DFT results

With hybrid DFT (HSE06), we obtain for Ba7 Bi2 K1 Sb1 Te3 (P1) a theoretical band gap E$_{g}$ of 1.63 eV. Calculations on the (021) face of Co1 Na1 Ni2 O4 (Cmmm) with RPBE yield a RPBE adsorption energy of H of -0.10 eV. With r2SCAN+rVV10, we obtain for the (20$\bar{2}$1) face of Ba2 O1 (P$\bar{3}$m1) a WF of 2.57 eV. Calculations on Co1 Cs1 P2 Se2 Zr3 (P3m1) with DFT (r2SCAN) yield a cell volume per atom of 21.2 Å^3/atom. With DFT (r2SCAN), we obtain for the (010) surface of GaAlSe3 (Cm) an E$_{surf}$ of 0.41 J/m². Calculations on Ce1 N2 Sm1 (I4$_{1}$/amd) with DFT (r2SCAN) (remark: 4f moments left out; the magnetic order is undecided) yield a magnetization M of 0.00 μ_B/atom. Calculations on Cd1 F4 Sn1 (C2/c) with DFT-PBEsol yield a ρ$_{calc}$ of 5.51 g/cc and an E$_{compound}$ − E$_{competing}$ phases of 34 meV/atom. With DFT (r2SCAN), we obtain for Al1 Ca1 Li1 P2 (P2/m) a theoretical band gap E$_{g}$ of 1.11 eV. Calculations on the (001) face of Ca1 Nd1 O8 Sc4 (P2$_{1}$/c) with DFT (r2SCAN) yield an E$_{surf}$ of 1.22 J/m². Calculations on Ba1 Hf2 O6 Pb1 (Fm$\bar{3}$m) with DFT (r2SCAN) yield a magnetization M of 0.00 μ_B/atom. Calculations on the (100) face of C5 Ta6 (Cmmm) with DFT (r2SCAN) yield a WF of 3.73 eV. With hybrid DFT (HSE06), we obtain for As1 In1 Se1 Zn1 (R3m) a theoretical min. direct gap of 1.02 eV and a theoretical band gap with SOC of 0.89 eV. Calculations on Ca3 O4 Zn1 (P$\bar{1}$) with DFT (r2SCAN) yield an enthalpy of formation of -2.76 eV atom⁻¹. Calculations on Cd1 Se3 Zn2 (Cc) with r2SCAN+rVV10 yield a ρ$_{calc}$ of 5.47 g/cc, an E$_{compound}$ − E$_{competing}$ phases of 6 meV/atom and an atomisation energy per atom of 2.91 eV atom⁻¹. Calculations on interstitial H in Al1 Cu1 P2 Se6 (R3) with the study of a defect (r2SCAN+rVV10, against HSE06's band edges) yield a defect formation energy at mid-gap under the most favorable growth conditions of 1.47 eV. Calculations on the (21-30) surface of SmMgCu (P-62m) with DFT (r2SCAN) yield an E$_{surf}$ of 1.10 J/m².